First-principles data

formula, space group, theory, volume [Å³/atom]
In4NAs3, Amm2, HSE03, 25
L12 PtNi3, -, MACE-MPA-0 (machine-learned potential), 12